Calculated properties

WC run on Ba₂Hg₃O₁₄Pd₇ (C2/m, No. 12), Pt on the Pd site (site 4 of 4), 1 of 7 replaced (remark: doubtful: it includes the strain energy of another functional's geometry) finished: substitutional energy = -0.17 eV
LDA run on ordered Si₀.₅Ge₀.₅ (P1, No. 1), As on the Ge site (site 6 of 6), 1 of 24 replaced (remark: doubtful: it includes the strain energy of another functional's geometry) finished: substitutional energy = 0.44 eV
GGA-PBE run on β-TaNO (P21/c), C substituting for N, 1 in 8 finished: substitutional energy = 3.84 eV
PET-OMat-S (machine-learned potential) run on ordered Mg₀.₅Zn₀.₅O (P3m1, No. 156), Cu on the Zn site (site 2 of 2), 1 of 8 replaced finished: substitutional energy = 2.52 eV
GGA-PBEsol run on CHfN₂Zr₂ (P-3m1, No. 164), P on the C site, 1 of 4 replaced finished: substitutional energy = 1.18 eV
PET-OMat-S (machine-learned potential) run on ordered Mg₀.₂₅Cd₀.₅Zn₀.₂₅O (P3m1, No. 156), Sb on the Cd site (site 1 of 2), 1 of 8 replaced finished: substitutional energy = 0.52 eV
revPBE+D3 run on GeSi2N4 (P21/m), Al substituting for Ge, 1 in 4 (remark: doubtful: it includes the strain energy of another functional's geometry) finished: substitutional energy = -1.72 eV
GGA-PBE run on ordered Mg₂Si₀.₅Ge₀.₅ (P4/mmm, No. 123), Li on the Mg site, 1 of 16 replaced finished: substitutional energy = 0.06 eV